Calculated properties

RPBE//r2SCAN+rVV10 predicts that the reaction NH3(g) + Cl* → NH2* + HCl(g) (exchange with a surface group; the molecule's H atom bonds to the surface group's Cl atom, and the rest of the molecule stays on the surface) at a surface Al atom on (11-20) surface of AlN, otherwise clean (an adjacent nitrogen terminated by hydrogen, lateral cell area 1.07 nm²) (remark: not checked against measurements; a lower path may exist; no saddle was found) has a transition-state energy above the adsorbed reactants of 2.20 eV. PBEsol ΔSCF on r2SCAN+rVV10 geometries predicts that a surface O atom (bonded to 2 H and 2 La; donating an H bond to F, donating an H bond to O; 0.1 Å above the adsorbate-free surface's top heavy atom) beside reacted HF (split into F (on La) and H (on O)) on (0001) face of hexagonal-phase La2O3 after hydroxylation, with OH at an areal density of 10.0 nm⁻² (surface coverage 0.83 nm⁻²) (remark: its lab check passed, but had no case like this; one of several forms of this termination; the surface is metastable, as it has a lower form; other products may be lower; a little less sure, as it converged slowly) has an O 1s BE (vs. E_vac of the adsorbate-free surface, one-point calibration to experiment) of 536.18 eV. PBE0-D3(BJ)/SMD//B3LYP-D4 predicts that the wet-etch step in which aqueous F⁻ together with NH4⁺ breaks the Si-Ge bond of SiH2(GeH3)-GeH3 (cluster model for SiGe) (3 more waters included explicitly, 1 mol dm⁻³ etchant with its components already associated, proceeds associatively) (remark: this method missed its lab check; the change with temperature is unreliable; ωB97M-V's barriers for Ge and SiGe are far above those from measured etch rates) has a log10 of the reaction rate per bond in 1/s from the Eyring equation at 80 °C with the preassociated etchant complex at 1 M of -2.8. LAK on r2SCAN geometries predicts that InAlP2 (P-4m2) with Ge on 3.12% of the P sites (6.8×10²⁰ cm⁻³) (ordered alloy, periodic array of neutral dopants, at the undoped r2SCAN lattice, no spin-orbit coupling) (remark: not checked against measurements) has a magnetic moment per impurity atom of 1 μ_B, a magnetisation projected onto the Ge atom of 0.21 μ_B and a magnetic moment on the neighbours of Ge of 0.14 μ_B. r2SCAN ΔSCF predicts that an interstitial H atom adjacent to a Ta substitutional on Hf in ordered Hf0.5Zr0.5O2 (Pc, no. 7) (polar orthorhombic phase, Hf and Zr in alternate (001) planes, charge 0, atom: Ta with 1 H at 1.78 Å and 7 O at 1.99 to 2.23 Å, part of the defect) (remark: such values missed their lab check, which had only other elements; the frozen core may make Ta's shifts 10 to 20% too large) has a ΔEB(Ta 4f) relative to Ta_Hf (q = +1) of -0.78 eV, a Ta 4f initial-state CLS vs. Ta_Hf (q = +1) of -0.62 eV and a core-hole screening contribution to the Ta 4f binding-energy shift with respect to substitutional Ta_Hf with charge +1 of -0.16 eV. a collision-limit estimate on ωB97M-V//PBE0-D3(BJ) gives the gas-phase reaction Cu(hfac)(CNMe) → Cu(hfac) + CNMe (CNMe: methyl isocyanide, hfac: hexafluoroacetylacetonato) (remark: not checked against measurements) a log10 of the upper limit to the high-pressure-limit rate constant (s⁻¹) at 200 °C of -2.1, a log10 of the upper limit to the high-pressure-limit rate constant (s⁻¹) at 300 °C of 1.4 and a log10 of the upper limit to the high-pressure-limit rate constant (s⁻¹) at 400 °C of 3.8. BEEF-vdW on rescaled rev-vdW-DF2 geometries gives a layer of atomic H on the Si-terminated C49-TiSi2(021) surface (axes a < c < b, 9.8 H atoms/nm²) (remark: the same calculation in rev-vdW-DF2 missed its lab check on pure metals; the real surface would probably be partly covered by its own adatoms) an E_ads per H atom (reference ½ H2 gas, exothermic < 0) of -0.13 eV. RPBE//r2SCAN+rVV10 predicts that the etch step (*Si)2SnF2 → the surface without it + SnF2(g) (SnF2 leaving; once the site has reacted with 1 F2; Sn in place of the reacting Si atom) on F/Si(100)-(2×1) with F-Si-Si-F dimers (1.18 nm² supercell) (remark: r2SCAN+rVV10 missed its lab check on barriers; a higher saddle may lie on the way; the product is barely a minimum; the saddle covers only a later part of the step; the saddle covers only part of the step; the saddle may be that of another motion) has an activation energy of the reverse reaction starting from the adsorbed products of -0.01 eV. HSE06 predicts that an In substitutional on Ga adjacent to a Ca substitutional on Ga in beta-gallium oxide (charge +1, spin 1, on the Ga site with 6 O at a mean 2.00 Å and the Ga site with 6 O at a mean 2.00 Å, about C1 symmetry, nucleus: In with 6 O at 2.07 to 2.22 Å, part of the defect, 3.76 Å from the atom with the most spin) (remark: the isotropic part lacks core polarization) has a ¹¹⁵In isotropic hyperfine constant of -1.64 MHz and an axial component of the ¹¹⁵In hyperfine tensor, (A∥ − a_iso)/2 of 0.22 MHz. r2SCAN with HSE06 band edges gives a Cd substitutional on Zn in inverse spinel zinc orthostannate (P4122, no. 91) (4c site, 4 oxygen neighbours, average distance 1.99 Å, chemical potentials fixed at the pure-element values) (remark: not checked against measurements) a formation energy for EF in the middle of the band gap of 0.78 eV and a defect charge state q (EF at midgap) of 0.00 e. r2SCAN predicts that an interstitial H atom adjacent to a F substitutional on O in rhombohedral perovskite lanthanum aluminate (charge 0, C1 symmetry, atom: the defect's H, with 1 Al, 1 F, 1 O and 2 La as neighbours) has an Einstein frequency along the stiffest axis (all other atoms fixed) of 1447 cm-1, a middle principal Einstein frequency of the atom with the rest of the lattice held fixed of 1368 cm-1 and an Einstein wavenumber along the softest principal axis (all other atoms fixed) of 1255 cm-1. r2SCAN+rVV10 gives a VN(001)/P4mm-PbTiO3(001)/VN(001) capacitor under short-circuit boundary conditions (16 cation planes thick, ending in TiO2 below and PbO above, rock-salt VN strained to fit the film, abrupt single-domain model, polarized away from the top interface) (remark: not checked against measurements; the electrode is strained by up to 5.3%) a mid-film ε⊥ (vs. bulk clamped to the film's in-plane lattice) of -0.4 %.